Simulation summary

formula & space group & theory & hyperbolic bandwidth [eV] & absorptive part ε2 of the interband dielectric function averaged from 800 to 2500 nm \\
\hline
Mg8PdSn2 & Immm & r²SCAN & 0.00 & 34 \\
Y2PtCuAl4 & Amm2 & r²SCAN & 0.00 & 24 \\
MgInGa2 & Pmmn & r²SCAN & 0.00 & 78 \\
AuZn2Ga & P21/m & r²SCAN & 0.00 & 47 \\